Within PBE0-D3(BJ)/SMD//B3LYP-D4, the aqueous cleavage of the Si-O bond of Si(OH)-O at a bridgehead of the cage Si(OSiH2O)3SiH (a cluster model of SiO2) by OH⁻ (plus 3 explicit H2O, etchant conc. 1 M, proceeding associatively) (remark: this method missed its lab check) is found to have a Gibbs energy barrier at 25 °C (largest rise from the reactants or any minimum reached first) of 64.8 kJ/mol and a log10 of the Eyring rate per bond in s⁻¹ (25 °C, 1 mol/L of etchant) of 1.4.
Within optB88-vdW//rev-vdW-DF2, HN(CH$_{3}$)$_{2}$ adsorbed on the Mo/N-terminated (001) surface of β-Mo$_{2}$N (remark: the same calculation in rev-vdW-DF2 missed its lab check on binding energies) is found to have a harmonic free energy of adsorption at 10 Pa (200 °C) of -0.25 eV, a harmonic free energy of adsorption at 10 Pa (300 °C) of 0.01 eV and a harmonic free energy of adsorption at 10 Pa (400 °C) of 0.27 eV.